Computed values

[optB88-vdW on rev-vdW-DF2 geometries] clean Ru(0001), ordered monolayer of the carboxylic acid C12H25NO2 (R-COOH → RCOO* + ½ H2, R = 11-aminoundecyl), surface density 3.97 molecules per nm², 1 in each cell (remark: this kind of calculation missed its lab check; such changes were mostly too negative; noisy by about 0.05 eV): ΔΦ = -2.53 eV
[rev-vdW-DF2] uncoated MgO(100) substrate, ordered monolayer of C6H6O (R-OH → RO* + H*, R = phenyl, H* on a surface anion), surface density 3.79 molecules per nm², 2 in each cell (remark: this kind of calculation missed its lab check; such changes were mostly too negative; protons moved, so the layer isn't quite the equation's product): coating-induced vacuum level shift without band bending = 0.68 eV
[optB88-vdW on rev-vdW-DF2 geometries] uncovered (10-10) surface of hexagonal wurtzite-type ZnO, ordered monolayer of the carboxylic acid C5H10O2 (R-COOH → RCOO* + H*, R = butyl, H* on a surface anion), surface density 4.47 molecules per nm², 3 in each cell (remark: this kind of calculation missed its lab check; such changes were mostly too negative): coating-induced vacuum level shift without band bending = -0.61 eV
[BEEF-vdW on rev-vdW-DF2 geometries] uncoated GaN(10-10) substrate, ordered monolayer of the carboxylic acid C7HF5O2 (R-COOH → RCOO* + H*, R = pentafluorophenyl, H* on a surface anion), surface density 2.43 molecules per nm², 2 in each cell (remark: this kind of calculation missed its lab check; such changes were mostly too negative): coating-induced vacuum level shift without band bending = -0.40 eV
[r2SCAN+rVV10 on rev-vdW-DF2 geometries] bare WC(0001), ending in W, ordered monolayer of the carboxylic acid C9H18O2 (R-COOH → RCOO* + ½ H2, R = octyl), surface density 5.47 molecules per nm², 2 in each cell (remark: this kind of calculation missed its lab check; such changes were mostly too negative): ΔΦ = -2.27 eV
[BEEF-vdW on rev-vdW-DF2 geometries] clean Rh(111), ordered monolayer of the alkyne C12H5F17 (R-C≡CH → RCC* + ½ H2, R = 1H,1H,2H,2H-perfluorodecyl), surface density 2.3 molecules per nm², 1 in each cell (remark: this kind of calculation missed its lab check; such changes were mostly too negative): ΔΦ = 0.10 eV
[BEEF-vdW on rev-vdW-DF2 geometries] H-saturated diamond(111) with a single H bonded to each surface C atom, ordered monolayer of the alkyne C14H26 (C-H* + R-C≡CH → C-CH=CHR*, R = dodecyl), surface density 5.21 molecules per nm², 2 in each cell (remark: this kind of calculation missed its lab check; such changes were mostly too negative): coating-induced vacuum level shift without band bending = -0.39 eV
[r2SCAN+rVV10 on rev-vdW-DF2 geometries] bare Ni(111), ordered monolayer of the phosphonic acid C6H7O3P (R-PO(OH)2 → RPO3H* + ½ H2, R = phenyl), 3.21 molecules per nm², 1 per cell (remark: this kind of calculation missed its lab check; such changes were mostly too negative): ΔΦ = -1.58 eV